- NbPdGa in I4mm, (110)-oriented surface, 12.3 Å film: DFT-HSE06 (remark: doubtful: it includes the strain energy of another functional's geometry) surface energy 1.90 J m⁻²
- epsilon-FeSi, Zn on the Si site (Zn_Si), 1 in 16: MACE-MPA-0 (machine-learned potential) energy of substitution 1.92 eV
- La2Ag4InGa3 in P-4m2, Sn substituting for In, 1 in 4: DFT-r2SCAN N(E) within ~0.4 eV of E_F 0.546 states/eV per atom
- PdAuSn4 in P4/mmm, In substituting for Sn, 1 in 16: DFT-HSE06 N(E) within ~0.4 eV of E_F 0.349 states/eV per atom
- Ti2PtAl3 in P63/mmc: revTPSS (remark: doubtful) atomic volume 15.4 Å³/atom
- NbNiSi in P4/nmm: DFT-PBEsol N(E) within ~0.2 eV of E_F 0.798 states/eV per atom, isotropic shear modulus μ (Hill approximation) 112.0 GPa, VRH Young's modulus 287.0 GPa, single-crystal elastic constant C11 320.6 GPa, single-crystal elastic constant C12 168.8 GPa, single-crystal elastic constant C13 153.6 GPa
- LiCu2TaSe3S in Cm: WC atomic volume 24.2 Å³/atom
- Ta2IrGa3 in P63/mmc, neutral Ir vacancy (V_Ir), 36-atom cell: DFT-HSE06 (remark: doubtful: the average over energy may be far from the value at the Fermi level itself, and can even change the other way) N(E) within ~0.4 eV of E_F 0.399 states/eV per atom